Calculations on Ti2Ru3In (space group P4/mmm) with r2SCAN yield a volume of 15.1 Å³ per atom.
With HSE06, we obtain for Ru4GeSi (space group P4/mmm) a volume of 14.8 Å³ per atom.
Calculations on GeCu3 (space group P6_3/mmc) with PBEsol yield a volume of 12.2 Å³ per atom.
Calculations on PtNi4 (space group I4/m) (-4.5% [110] uniaxial strain) with HSE06 yield a volume of 12.4 Å³ per atom.